DFT results

wurtzite GaN (space group P63mc), In on Ga's site next to a vacancy of Ga, charge 0, spin 3/2, about Cs symmetry, nucleus: Ga with 4 N at 1.93 to 1.94 Å, 1.94 Å from the atom with the most spin; DD-PBE0 on HSE06 geometries; ⁶⁹Ga quadrupole coupling constant: 9.04 MHz; Voronoi spin population of the atom: -0.002 electrons